Computed values

Crystal & Space group & System & Method & Result \\
\hline
Hf$_2$Pt$_3$Si$_4$ & P-3m1 & - & SCAN & energy of formation -0.80 eV per atom \\
NiPtCu$_6$ & P4/mmm & - & vdW-DF-cx & density of states within about 0.2 eV of the Fermi level 0.504 states/eV per atom \\
BaCoC$_2$O$_6$ & R-3m & (10-11)-layered antiferromagnetic order & PBEsol & volume 12.0 Å³ per atom \\
CaCd2SSe2 & Imm2 & - & HISS+SOC & calculated smallest direct gap 2.566 eV; hole mass (harmonic mean over directions) 1.154 m_e \\
La$_2$PbI$_2$ & R-3m & -0.5% equibiaxial strain in (001) & rev-vdW-DF2 & onset of strong absorption (10 per μm) 0.518 eV; reflectance at 589 nm 28.35 %; refractive index at 589 nm 2.575; extinction coefficient at 589 nm 1.263; refractive index at 193 nm 1.138; extinction coefficient at 193 nm 1.866 \\
CrB-type scandium monosilicide & Cmcm & under 4 GPa & r2SCAN & density of states within about 0.2 eV of the Fermi level 0.472 states/eV per atom; mean Fermi velocity 4.692 10⁵ m/s \\
ordered Sn$_{0.625}$Ge$_{0.375}$O & P4mm & P4mm configuration, 33% heteroatomic pairs & rev-vdW-DF2 & energy of formation -1.35 eV per atom \\
Ru$_6$Cd$_5$P & Immm & under 10 GPa & BEEF-vdW & density of states within about 0.4 eV of the Fermi level 1.020 states/eV per atom; spin polarisation near the Fermi level -5.61 %; largest spin moment on one atom 0.669 μB \\